CaSrZr2O6 in P4/mmm was studied in PBE (remark: without LO-TO splitting), where its highest zone-center phonon equals 776 cm-1.